First-principles data

Task: estimate the HSE06 hybrid DFT result for the point defect Tc_Zr in monoclinic ZrO2 (charge -3, spin 1, about C1 symmetry, nucleus: Tc with 4 O at 1.98 to 2.13 Å and 2 Zr at 2.71 to 2.75 Å, part of the defect and with the most spin) (remark: this charge is never the stable one; the ground state is unsure).
Answer: Voronoi spin population of the atom 1.869 electrons, atomic s spin population ρs (PAW sphere) 0.010 electrons, site-projected net spin of p character (PAW sphere) 0.003 electrons and d-projected spin magnetization within the atom's PAW sphere 1.686 electrons

Task: estimate the rev-vdW-DF2 result for an ordered monolayer of the carboxylic acid C5H10O2 (R-COOH → RCOO* + ½ H2, R = butyl) on bare Ir(111) (remark: this kind of calculation missed its lab check).
Answer: surface coverage that minimizes the energy per molecule (out of 3.93, 4.49 and 5.24) 3.93 molecules/nm²

Q: What does RPBE on rescaled r2SCAN geometries give for a free-standing 1.06 nm thick (100) film of TiN (space group Fm-3m) (5 atomic layers, with 5.6 F atoms/nm² adsorbed in an ordered layer on the top face) (remark: not checked against measurements)?
A: The energy of adsorption per fluorine atom from 1/2 F2, negative when bound, neglecting zero-point vibrations is -3.90 eV.

Task: estimate the HSE06 hybrid DFT result for the point defect Zn_Mg in MgO (space group Fm-3m) (spin state with total moment 1 μB for defect charge +1 and 0 μB for defect charge 0) (remark: from an extrapolated curve; such values missed their lab check).
Answer: relaxation energy in charge state +1, from the equilibrium geometry of charge state 0 0.77 eV and S (q = +1, from the q = 0 geometry) 11

Q: What does HSE06 hybrid DFT give for a Zn vacancy with added H near the interface of amorphous Al2O3 on ZnO(11-20) (distance from interface 1 into the ZnO: 2.3 Å) (remark: one site in one model; the defect moves or rebonds away from this site; not checked against measurements)?
A: The Eb(H) at constant q = +2 (vs. free H atom, Eb > 0 means bound) is 4.70 eV and the binding energy relative to an isolated H atom (positive if bound) with the Fermi level at the valence band maximum of ZnO is 4.70 eV.

Q: What does r2SCAN meta-GGA give for the point defect Au_Ir in IrAl (space group Pm-3m)?
A: The Bader charge on Au is -1.72 e, the local magnetic moment on Au is 0 μB, the relaxation volume ΔV_rel is 5.0 Å³, the shortest gold-aluminum distance is 2.62 Å and the shortest gold-iridium distance is 3.03 Å.

Q: What does DD-r2SCAN give for the point defect V_Cd in sphalerite-type CdTe (spin state with total moment 1 μB for defect charge -1 and 0 μB for defect charge -2) (remark: one charge is never the lowest (negative U); from an extrapolated curve; such barriers missed their lab check, and real ones can be far lower)?
A: The Marcus electron-capture barrier, q = -1 is 1.00 eV, the classical h⁺ capture barrier (CCD curve crossing, q_initial = -2) is 0.18 eV and the Marcus hole-capture barrier, q = -2 is 0.09 eV.

Q: What does TASK on r2SCAN geometries give for rutile GeO₂ (P42/mnm) doped with Ce on 4.17% of the Ge sites (1.5×10²¹ cm⁻³) (neutral dopants repeated periodically, r2SCAN lattice constants of the undoped host, site symmetry mmm (D2h), SOC neglected) (remark: not checked against measurements; another form is close in energy, and other methods may prefer it)?
A: The mean energy of the Ce f level in the conduction band (above the valence band edge) is 3.71 eV, the bottom of the Ce f level in the conduction band (above the valence band edge) is 3.52 eV, the top of the Ce f level in the conduction band (above the valence band edge) is 3.86 eV, the filling of the Ce f level in the conduction band is 0.0 % and the share on Ce of the Ce f level in the conduction band is 90 %.

Q: What does DD-PBE0 on HSE06 geometries give for As on Si's site next to Sn on Si's site in alpha-quartz SiO2 (space group P3221) (charge 0, spin 1/2, about C1 symmetry) (remark: this charge is never the stable one)?
A: The sum of As atomic spin populations is 0.45 electrons, the sum of O atomic spin populations is 0.54 electrons, the sum of Si atomic spin populations is 0.02 electrons and the sum of Sn atomic spin populations is 0.00 electrons.

Q: What does r2SCAN meta-GGA give for polar orthorhombic (Pca21) ZrO2 with Gd on 12.5% of the cation sites and compensating vacancies on 3.12% of the O sites ((111) film at +2% biaxial strain, one quasi-random Zr28Gd4O62 cell) (remark: not checked against measurements; the polar phase is strongly distorted; a more distorted form of the stress-free polar phase is lower; 4f levels left out)?
A: The calculated bandgap (counting any defect levels) is 4.02 eV.

Q: What does r2SCAN meta-GGA give for the N_i–Bi_Si complex in Si-I (spin state with total moment 0 μB for defect charge +2 and 1 μB for defect charge +1) (remark: one charge would lose its carrier to a band)?
A: The total mass-weighted distortion ΔQ (+2/+1) is 2.13 amu^½ Å and the maximum atomic displacement between charge states +2 and +1 is 0.14 Å.

Task: estimate the DD-PBE0 on HSE06 geometries result for the point defect Zr_C in cubic diamond (C) (charge +1, spin 1/2, about Cs symmetry, nucleus: Zr with 12 C at 1.90 to 2.65 Å, part of the defect, 1.9 Å from the atom with the most spin) (remark: the isotropic part is numerically unsure by about 3 MHz; the isotropic part lacks core polarization).
Answer: isotropic ⁹¹Zr HFCC 33.8 MHz

Q: What does r2SCAN on HSE06 geometries give for a vanadium dopant on a Si site adjacent to a B dopant on a Si site in 4H-SiC (space group P63mc) (4H polytype, charge -1, spin 1/2, on the hexagonal site of Si and the quasi-cubic site of Si, about C1 symmetry, nucleus: C with 1 B at 1.73 Å, 2 Si at 1.87 to 1.88 Å and 1 V at 1.95 Å, 1.95 Å from the atom with the most spin) (remark: in a test radical the isotropic part was over 25% off the all-electron value)?
A: The A_iso(¹³C) is -17.3 MHz and the dipolar ¹³C hyperfine coupling constant T (A∥ = a_iso + 2T) is 1.61 MHz.

Task: estimate the PBEsol on HSE06 geometries result for the Sn_Ga–Mg_Ga complex in β-Ga2O3 (charge +1, spin 1/2, on the Ga site with 6 O at a mean 2.00 Å and the Ga site with 6 O at a mean 2.00 Å, about C1 symmetry, nucleus: Ga with 6 O at 1.93 to 2.09 Å, 2.09 Å from the atom with the most spin) (remark: the isotropic part lacks core polarization).
Answer: ⁶⁹Ga isotropic hyperfine coupling -39.9 MHz and anisotropic part (A∥ − a_iso)/2 of the ⁶⁹Ga hyperfine interaction -0.39 MHz

Q: What does r2SCAN molecular dynamics give for one impact of a neutral 25 eV Ar atom on initially bare monoclinic HfO2(-111), after adding 10.7 HCl per nm² (0 K slab, normal-incidence trajectory whose line lies 1.65 Å from Cl 1.4 Å under the top and 0.67 Å from H 4.0 Å under the top) (remark: one trajectory, not a mean)?
A: The maximum depth d_max of Ar below the topmost host atom (negative above it) is 4.37 Å, the closest approach d_min of the incident particle to any Cl atom is 2.21 Å, the closest approach d_min of the incident particle to any H atom is 1.56 Å, the closest approach d_min of the incident particle to any Hf atom is 2.07 Å and the closest approach d_min of the incident particle to any O atom is 1.84 Å.

Task: estimate the TASK result for Ga_Hf near the a-HfO2/a-In3GaZn2O8 interface (z = 1.4 Å into a-HfO2 (z = 0 at interface 1), bonding neighbors: 6 O) (remark: one site in one model; one charge is only metastable; the glass itself may hold the carrier; the same calculation in HSE06 missed its lab check).
Answer: 0/-1 trap level above the valence band edge of amorphous In3GaZn2O8 -0.90 eV

Q: What does r2SCAN meta-GGA give for the point defect C_O in zincite (ZnO) (net spin moment: 0 μB for charge +6, 1 μB for charge +5, metastable defect configuration for charge +6) (remark: one charge is never the lowest (negative U); an unsure charge correction; one charge would lose its carrier to a band)?
A: The total mass-weighted distortion ΔQ (+6/+5) is 10.72 amu^½ Å and the maximum atomic displacement between charge states +6 and +5 is 0.90 Å.

Q: What does HSE06 on r2SCAN geometries give for an O atom (of a hydroxyl; neighbours Zn at 1.96 Å (which has 4 O), Zn at 2.13 Å (5 O); H at 0.970 Å; 0.97 Å from the defect) at interstitial H (charge -1; as a hydroxyl; nearest metals Zn at 2.3 Å, Zn at 2.4 Å, Ga at 2.5 Å, Ga at 2.6 Å and Zn at 2.7 Å) in amorphous In-Ga-Zn oxide (In:Ga:Zn = 2:3:1) (remark: such values missed their lab check; a learned potential made the glass; metals trap two of the electrons, and in HSE06 such forms are almost never as stable as charge +1)?
A: The C_Q(¹⁷O) is -5.30 MHz and the ηQ is 0.75.

Q: What does r2SCAN meta-GGA give for diffusion of the pair of substitutional Sn and a vacancy on Si sites along the (211) twin boundary in C11b MoSi2 (remark: not checked against measurements; may be too low, as the bulk's cell is small)?
A: The energy change on moving the defect from bulk MoSi2 to the boundary (negative if energetically favourable) is -2.36 eV.

Q: What does r2SCAN on HSE06 geometries give for the P_Si–N_O complex in zircon (ZrSiO4) (charge -1, spin 1/2, about C1 symmetry, nucleus: O with 1 Si at 1.61 Å and 2 Zr at 2.19 to 2.20 Å, 2.2 Å from the atom with the most spin) (remark: this charge is never the stable one; the sign means little, as η is near 1)?
A: The nuclear quadrupole coupling constant of ¹⁷O is -2.53 MHz.

Q: What does r2SCAN+rVV10 give for a top Ba atom (originally bonded to 7 F) carrying 2 OCH3 (the surface has 2 F fewer) on BaF2 (111) surface (surface area of 1.48 nm² per cell)?
A: The net Bader charge on the Ba atom is 1.69 e, the Σq_Bader over the ligands is -1.64 e, the displacement of the Ba atom away from the surface is 0.00 Å, the bond length from the Ba atom to its nearest bonded surface atom is 2.64 Å and the remaining surface coordination of the Ba atom, ligands excluded is 5.

Q: What does PBEsol on HSE06 geometries give for the Zr_Al–La_Al complex in α-Al2O3 (space group R-3c) (charge 0, spin 1/2, about C3 symmetry, nucleus: O with 2 Al at 1.83 Å, 1 Zr at 2.13 Å and 1 La at 2.48 Å, 2.13 Å from the atom with the most spin, mean of 3 alike)?
A: The Fermi contact hyperfine coupling a_iso of ¹⁷O is 0.54 MHz, the electron–nuclear dipolar coupling constant T for ¹⁷O (A∥ = A_iso + 2T) is -3.32 MHz, the nuclear quadrupole coupling constant of ¹⁷O is -3.38 MHz and the Voronoi spin population of the atom is 0.045 electrons.

Task: estimate the DD-PBE0 result for a-In-Y-O (In:Y = 5:1) containing an H_i defect (site-averaged) (remark: a learned potential made the glass; not checked against measurements).
Answer: level depth EC − ε(+1/-1) with charge -1 limited to the hydride form -0.61 eV

Task: estimate the rev-vdW-DF2 result for SiF4* → SiF3* + F* on Si-terminated HfSi(210) (b < c < a) (remark: DFT didn't follow the whole path).
Answer: length of the breaking Si-F bond in the transition state 1.67 Å, ν‡ (magnitude of the imaginary frequency, fixed slab) 45 cm-1, net adsorbate charge at the transition state from Bader analysis -0.36 e and ΔZPE‡ (forward) -0.03 eV

Q: What does optB88-vdW//rev-vdW-DF2 give for the reaction SiCl* + H* → HCl* + Si* on Si/Ti-terminated Ti5Si3(0001) (remark: not checked against measurements; the program warned about an electronic state)?
A: The reaction energy with each species adsorbed separately is 2.22 eV.

Task: estimate the ωB97X-D3(BJ) result for the gas-phase oxidative addition Ru(chd)(CO)2 + H2S → RuH(chd)(SH)(CO)2 (chd: 1,3-cyclohexadiene).
Answer: S(TS) − S(separated reactants) at 298 K and 1 bar on the singlet spin surface -159.4 J/(mol K) and ZPE(TS) − ΣZPE(isolated reactants) for the singlet path 3.1 kJ/mol

Q: What does transition-state theory on PBEsol with r2SCAN+rVV10's prefactor give for Hf/Mo(110), single adatom at a close-packed step (remark: the same calculation in r2SCAN+rVV10 missed its lab check on barriers)?
A: The hop-over (roll-over) step-descent rate per path at 25 °C is 2.8e-13 s⁻¹, the hop-over (roll-over) step-descent rate per path at 100 °C is 2.7e-08 s⁻¹, the hop-over (roll-over) step-descent rate per path at 250 °C is 0.013 s⁻¹ and the hop-over (roll-over) step-descent rate per path at 400 °C is 19 s⁻¹.

Q: What does RPBE//r2SCAN+rVV10 give for the reaction PHC(CH3)3* → PC(CH3)3* + H* (decomposition of an adsorbed fragment; the group's H moves to a surface Ge atom that is three or more bonds from its site, and its P atom bonds to a surface Ge atom that is two bonds from its site) at the two atoms of one dimer (Ge-PHC(CH3)3 and Ge-H) on otherwise unpassivated Ge(001)-(2×1) (A = 2.56 nm² per surface cell) (remark: not checked against measurements)?
A: The reaction energy is 0.35 eV and the ΔEr (product at best site found) is 0.01 eV.

Task: estimate the BEEF-vdW on rev-vdW-DF2 geometries result for an ordered monolayer of the thiol C6H6S (R-SH → RS* + ½ H2, R = phenyl) on pristine Rh(111) (2-molecule cell, 4.6 molecules/nm²) (remark: not checked against measurements).
Answer: energy change per molecule on reaction of the gas with the uncoated surface (negative if energy is released) -1.50 eV and bare-substrate work function 5.36 eV

Task: estimate the r2SCAN meta-GGA result for an In atom (bonded to 6 O; 3.82 Å from the defect) (the higher in coupling of 2 such) at an O vacancy (charge 0; the missing O was bonded to 3 In; nearest metals In at 2.3 Å, In at 2.3 Å, In at 2.4 Å, In at 2.8 Å and In at 3.2 Å) in amorphous In-Zn mixed oxide with a molar In-to-Zn ratio of 5:1 (remark: such values missed their lab check, which had only other elements; a learned potential made the glass; the sign means little, as η is near 1).
Answer: ¹¹⁵In quadrupolar coupling constant C_Q -166 MHz and ηQ 0.95

Task: estimate the HSE06 hybrid DFT result for interstitial H at the interface between SiO2 and Si0.75Ge0.25(001) strained to the Si lattice (z = 1.0 Å into a-SiO2 (z = 0 at interface 2), nearest bonded atoms 1 O at q = +1 and 1 Si at q = -1) (remark: one site in one model; its rebonding leaves an atom further out short of a bond; this method missed its lab check).
Answer: U_eff = E(q+1) + E(q−1) − 2E(q) at q = 0 -0.03 eV

Q: What does LAK on r2SCAN geometries give for an O vacancy with one H 3.3 Å away (charge 0; as H on metal; the missing O was bonded to 3 Ga; the metals nearest to the vacant site are Ga at 1.4 Å, Ga at 1.8 Å, Ga at 2.2 Å, Ga at 3.2 Å and Ga at 3.6 Å) in amorphous In-Ga mixed oxide with a molar In-to-Ga ratio of 1:5 (remark: not checked against measurements; a learned potential made the glass; this form is never the stable one in HSE06)?
A: The rms width of the whole ESR spectrum from In, Ga and H hyperfine coupling is 74.6 mT, the standard deviation σ of the entire In, Ga and H hyperfine pattern in ESR after removing the nucleus with the largest contribution is 18.2 mT and the spin delocalization (participation ratio, fraction of the ~180-atom cell) is 0.042.